ZrAuIn [P-6m2]
functional: DFT (PBEsol)
remark: doubtful: the cell's symmetry or starting geometry may have kept it from a lower structure
E_form: -0.46 eV atom⁻¹

MnP-type NiGe, -2% uniaxial deformation along [001]
functional: PET-OMAD-S (machine-learned potential)
remark: without LO-TO splitting
highest-frequency Γ mode without LO–TO splitting: 280 cm-1